Calculated properties

Formula & Symmetry & Theory & Remark & Formation enthalpy [eV atom⁻¹] \\
\hline
Ag$_2$AsCa$_3$P$_3$ & Cm & DFT-HSE06 & - & -0.70 \\
AgSr$_5$ & P4/mmm & vdW-DF-cx & doubtful: it includes the strain energy of another functional's geometry & -0.07 \\
Na$_2$PbSe$_4$Si & I$\bar{4}$2m & WC & - & -0.78 \\
O$_{10}$SiSnZr$_3$ & R3m & SCAN+rVV10 & doubtful: it includes the strain energy of another functional's geometry & -2.99 \\